layered LiCoO2 in R-3m, (11-20) surface, 8.5 Å film / CHGNet 0.3.0 (machine-learned potential) / surface energy 0.78 J m-2
InGa₅As₆(010) in Cm, 12.4 Å thick film / PET-MAD-S 1.6+D3(BJ) (machine-learned potential) / surface energy 0.80 J m-2
LaAuAl3 in I4mm, (100) surface, 8.8 Å film / PBEsol (remark: doubtful: it includes the strain energy of another functional's geometry) / surface energy 1.40 J m-2
Zr₂CN(100) in P4/nmm, 4.9 Å thick film / PBEsol / surface energy 3.38 J m-2
ordered Ga₀.₂₅In₀.₇₅As(112̄0) in R3m, 4.3 Å thick film / PBE / surface energy 0.35 J m-2
Co₂HfSi₂(100) in I4/mmm, 7.4 Å thick film / PBE / surface energy 2.71 J m-2
ordered Sn₀.₅Si₀.₅C(112̄0) in R3m, 5.0 Å thick film / PET-OMat-S (machine-learned potential) / surface energy 1.76 J m-2
InPb4Te5 in I4/mmm, (110) surface, 9.6 Å film / PET-OMat-S (machine-learned potential) / surface energy 0.17 J m-2
Pb5S3SeTe in R3m, (11-20) surface, 4.3 Å film / PW91 (remark: doubtful: it includes the strain energy of another functional's geometry) / surface energy 0.23 J m-2
CsRbTiF₆(112̄0) in P3m1, 12.1 Å thick film / PET-MAD-S 1.6+D3(BJ) (machine-learned potential) / surface energy 0.44 J m-2
beta-NaS(112̄0) in P6₃/mmc, 4.5 Å thick film / PET-MAD-S 1.6 (machine-learned potential) / surface energy 0.44 J m-2
EuSrO₂(110) in P4/mmm, 10.3 Å thick film / PET-OMat-S (machine-learned potential) / surface energy 0.35 J m-2
SiC(112̄0) in P6₃/mmc, 7.1 Å thick film / PET-OMat-S (machine-learned potential) / surface energy 2.64 J m-2 [experiment: SiC (hexagonal, P63mc): mean surface energy = 3 J/m²]
MgGeN₂(112̄0) in R3m, 9.6 Å thick film / PBEsol / surface energy 1.21 J m-2
AgAl₃(112̄0) in P6̄m2, 13.0 Å thick film / PET-MAD-S 1.6 (machine-learned potential) / surface energy 1.04 J m-2
AgCuNiSn(110) in F4̄3m, 8.9 Å thick film / MACE-MPA-0 (machine-learned potential) / surface energy 0.76 J m-2
Hg in P6/mmm, (11-20) surface, 5.6 Å film / PBEsol (remark: doubtful: it includes the strain energy of another functional's geometry) / surface energy 0.39 J m-2
RbLaCl₄(112̄0) in R3̄m, 7.6 Å thick film / PET-OMAD-S (machine-learned potential) / surface energy 0.10 J m-2
C11b NbSi₂(100), 6.6 Å thick film / r²SCAN / surface energy 2.34 J m-2
Si₂CGe(112̄0) in P3m1, 5.1 Å thick film / MACE-MPA-0 (machine-learned potential) / surface energy 0.83 J m-2
ordered ZrSi₀.₅Ge₀.₅(010) in Pmn2₁, 7.0 Å thick film / SevenNet-0 (machine-learned potential) / surface energy 1.91 J m-2
In₂Al₃AsSb₄(112̄0) in R3m, 4.4 Å thick film / MACE-MPA-0 (machine-learned potential) / surface energy 0.37 J m-2
Cs₂SnBr₂I₄(110) in Imm2, 13.7 Å thick film / MACE-MPA-0 (machine-learned potential) / surface energy 0.03 J m-2
PtPd₂Ni₃Si₃(010) in Amm2, 15.9 Å thick film / PBEsol (remark: doubtful: it includes the strain energy of another functional's geometry) / surface energy 2.13 J m-2